Computed values

Zr5Pb3Se in No. 193, neutral zirconium on the lead site (ZrPb), 36-site supercell, all Δμ = 0 relative to the elemental phases / r2SCAN meta-GGA / defect formation energy: 1.73 eV
SrBiNO5 in No. 1, neutral oxygen-site vacancy (VO) (site 5 of 6), 32-site supercell, all Δμ = 0 relative to the elemental phases / r2SCAN meta-GGA / defect formation energy: 4.12 eV
TaW8 in No. 139, neutral tantalum on the tungsten site (TaW) (next to 8 W), Ta-rich case, periodic cell with 27 atoms / HSE06 hybrid DFT (remark: doubtful: it includes the strain energy of another functional's geometry) / defect formation energy: -0.51 eV
Zr2PdS4 in No. 141, neutral sulfur-site vacancy (VS), 28-site supercell, all Δμ = 0 relative to the elemental phases / DFT (PBEsol) / defect formation energy: 3.61 eV
CoCuAl3 in No. 160, neutral aluminum-site vacancy (VAl) (next to 3 Co), 35-site supercell, all Δμ = 0 relative to the elemental phases / HSE06 hybrid DFT (remark: doubtful: it includes the strain energy of another functional's geometry) / defect formation energy: 1.06 eV
Sc3PtGa5 in No. 189, neutral platinum on the scandium site (PtSc), 27-site supercell, all Δμ = 0 relative to the elemental phases / DFT (PBEsol) / defect formation energy: 2.03 eV
ZrSn2Se6 in P-3m1, neutral Sn-on-Zr antisite, 36-atom cell, from the pure elements / r2SCAN+D3(BJ) / defect formation energy: 3.95 eV
MgZnSnO4 in No. 74, neutral oxygen-site vacancy (VO) (next to 1 Mg, 2 Sn and 1 Zn), 28-site supercell, all Δμ = 0 relative to the elemental phases / SevenNet-0 (machine-learned potential) / defect formation energy: 5.07 eV